{"compound": "Ir", "space_group": "Fm-3m", "system": "freestanding 0.68-nm-thick (110)-oriented thin film, 5 atomic planes, ordered array of 9.5 H adatoms per nm² on the upper surface, at 300 K, current flow in the [001] direction", "method": "PBEsol on rescaled r²SCAN geometries", "remark": "not checked against measurements; functionals differ widely on its moments", "conductance per unit width in the ballistic limit [G₀/nm]": 9.43, "specific ballistic conductance G_b/A [×10¹⁵ S/m²]": 1.08, "ballistic conductance per unit area normalised by its bulk value": 0.524, "ratio of electrical conductivity to that of the bulk for a common constant relaxation time": 0.194, "ballistic conductance normalised by that of the bare film for the same transport direction": 0.713}